[r2SCAN shifted to the HSE06 gap] RbLuMo2O8 (space group P-3m1): direct optical absorption onset E_onset at 1 μm⁻¹ = 5.61 eV, calculated energy difference ΔE (absorption onset minus band gap) = 0.05 eV, direct optical absorption onset E_onset at 10 μm⁻¹ = 5.69 eV, direct optical absorption coefficient α at λ = 589 nm = 0.00 per μm, η_max of an ideal 0.5 μm thick solar cell (direct transitions only) = 0.0 %
[r2SCAN shifted to the HSE06 gap] CaBi2O4 (space group C2/m): direct optical absorption onset E_onset at 1 μm⁻¹ = 3.59 eV, calculated energy difference ΔE (absorption onset minus band gap) = 0.68 eV, direct optical absorption onset E_onset at 10 μm⁻¹ = 4.47 eV, direct optical absorption coefficient α at λ = 589 nm = 0.00 per μm, η_max of an ideal 0.5 μm thick solar cell (direct transitions only) = 1.2 %
[r2SCAN shifted to the HSE06 gap] BaSr2TiO5 (space group Immm): direct optical absorption onset E_onset at 1 μm⁻¹ = 4.52 eV, calculated energy difference ΔE (absorption onset minus band gap) = 0.21 eV, direct optical absorption onset E_onset at 10 μm⁻¹ = 4.79 eV, direct optical absorption coefficient α at λ = 589 nm = 0.00 per μm, η_max of an ideal 0.5 μm thick solar cell (direct transitions only) = 0.0 %
[r2SCAN+rVV10 shifted to the HSE06 gap] CF4 (space group C2/c): direct optical absorption onset E_onset at 1 μm⁻¹ = 12.96 eV, calculated energy difference ΔE (absorption onset minus band gap) = 0.81 eV, direct optical absorption onset E_onset at 10 μm⁻¹ = 13.29 eV, direct optical absorption coefficient α at λ = 589 nm = 0.00 per μm, η_max of an ideal 0.5 μm thick solar cell (direct transitions only) = 0.0 %
[r2SCAN+rVV10 shifted to the HSE06 gap] Cs4PoO4 (space group P-1): direct optical absorption onset E_onset at 1 μm⁻¹ = 3.28 eV, calculated energy difference ΔE (absorption onset minus band gap) = 0.03 eV, direct optical absorption onset E_onset at 10 μm⁻¹ = 3.76 eV, direct optical absorption coefficient α at λ = 589 nm = 0.00 per μm, η_max of an ideal 0.5 μm thick solar cell (direct transitions only) = 2.3 %
[r2SCAN shifted to the HSE06 gap] Ba4Mg(CN2)4F2 (space group P21/c): direct optical absorption onset E_onset at 1 μm⁻¹ = 5.20 eV, calculated energy difference ΔE (absorption onset minus band gap) = 0.24 eV, direct optical absorption onset E_onset at 10 μm⁻¹ = 5.47 eV, direct optical absorption coefficient α at λ = 589 nm = 0.00 per μm, η_max of an ideal 0.5 μm thick solar cell (direct transitions only) = 0.0 %
[r2SCAN shifted to the HSE06 gap] LaC2IO6 (space group C2/c): direct optical absorption onset E_onset at 1 μm⁻¹ = 4.42 eV, calculated energy difference ΔE (absorption onset minus band gap) = 0.07 eV, direct optical absorption onset E_onset at 10 μm⁻¹ = 5.21 eV, direct optical absorption coefficient α at λ = 589 nm = 0.00 per μm, η_max of an ideal 0.5 μm thick solar cell (direct transitions only) = 0.0 %
[r2SCAN shifted to the HSE06 gap] Rb2AsO3F (space group Pnma): direct optical absorption onset E_onset at 1 μm⁻¹ = 6.11 eV, calculated energy difference ΔE (absorption onset minus band gap) = 0.55 eV, direct optical absorption onset E_onset at 10 μm⁻¹ = 7.04 eV, direct optical absorption coefficient α at λ = 589 nm = 0.00 per μm, η_max of an ideal 0.5 μm thick solar cell (direct transitions only) = 0.0 %
[r2SCAN shifted to the HSE06 gap] K3PdF6 (space group P21/c): direct optical absorption onset E_onset at 1 μm⁻¹ = 2.90 eV, calculated energy difference ΔE (absorption onset minus band gap) = 0.12 eV, direct optical absorption onset E_onset at 10 μm⁻¹ = 5.98 eV, direct optical absorption coefficient α at λ = 589 nm = 0.00 per μm, η_max of an ideal 0.5 μm thick solar cell (direct transitions only) = 1.1 %
[r2SCAN shifted to the HSE06 gap] Cs2AgClF8 (space group Immm): direct optical absorption onset E_onset at 1 μm⁻¹ = 4.22 eV, calculated energy difference ΔE (absorption onset minus band gap) = 0.84 eV, direct optical absorption onset E_onset at 10 μm⁻¹ = 4.93 eV, direct optical absorption coefficient α at λ = 589 nm = 0.00 per μm, η_max of an ideal 0.5 μm thick solar cell (direct transitions only) = 0.1 %
[r2SCAN+rVV10 shifted to the HSE06 gap] C6H12MgO14P2 (space group P-1): direct optical absorption onset E_onset at 1 μm⁻¹ = 4.75 eV, calculated energy difference ΔE (absorption onset minus band gap) = 0.03 eV, direct optical absorption onset E_onset at 10 μm⁻¹ = 4.92 eV, direct optical absorption coefficient α at λ = 589 nm = 0.00 per μm, η_max of an ideal 0.5 μm thick solar cell (direct transitions only) = 0.0 %
[r2SCAN+rVV10 shifted to the HSE06 gap] C7H6BNO2 (space group Fdd2): direct optical absorption onset E_onset at 1 μm⁻¹ = 4.52 eV, calculated energy difference ΔE (absorption onset minus band gap) = 0.02 eV, direct optical absorption onset E_onset at 10 μm⁻¹ = 4.52 eV, direct optical absorption coefficient α at λ = 589 nm = 0.00 per μm, η_max of an ideal 0.5 μm thick solar cell (direct transitions only) = 0.0 %
[r2SCAN+U+rVV10 shifted to the HSE06 gap] C4H9Li2MoNO9 (space group C2/m): direct optical absorption onset E_onset at 1 μm⁻¹ = 5.19 eV, calculated energy difference ΔE (absorption onset minus band gap) = 0.01 eV, direct optical absorption onset E_onset at 10 μm⁻¹ = 5.49 eV, direct optical absorption coefficient α at λ = 589 nm = 0.00 per μm, η_max of an ideal 0.5 μm thick solar cell (direct transitions only) = 0.0 %
[r2SCAN shifted to the HSE06 gap] Gd(SO4)Cl (space group P21/c): direct optical absorption onset E_onset at 1 μm⁻¹ = 6.19 eV, calculated energy difference ΔE (absorption onset minus band gap) = 0.15 eV, direct optical absorption onset E_onset at 10 μm⁻¹ = 7.10 eV, direct optical absorption coefficient α at λ = 589 nm = 0.00 per μm, η_max of an ideal 0.5 μm thick solar cell (direct transitions only) = 0.0 %
[r2SCAN+rVV10 shifted to the HSE06 gap] C7H11NO4S (space group P-1): direct optical absorption onset E_onset at 1 μm⁻¹ = 5.23 eV, calculated energy difference ΔE (absorption onset minus band gap) = 0.02 eV, direct optical absorption onset E_onset at 10 μm⁻¹ = 5.28 eV, direct optical absorption coefficient α at λ = 589 nm = 0.00 per μm, η_max of an ideal 0.5 μm thick solar cell (direct transitions only) = 0.0 %
[r2SCAN shifted to the HSE06 gap] SrCuMg(PO4)2 (space group P-1): direct optical absorption onset E_onset at 1 μm⁻¹ = 4.39 eV, calculated energy difference ΔE (absorption onset minus band gap) = 0.06 eV, direct optical absorption onset E_onset at 10 μm⁻¹ = 5.52 eV, direct optical absorption coefficient α at λ = 589 nm = 0.00 per μm, η_max of an ideal 0.5 μm thick solar cell (direct transitions only) = 0.0 %